monoclinic La<sub>3</sub>Ru<sub>2</sub>Si<sub>3</sub> [C2/m, no. 12] | r2SCAN meta-GGA | average first-shell bond length around the Si site: 3.111 Å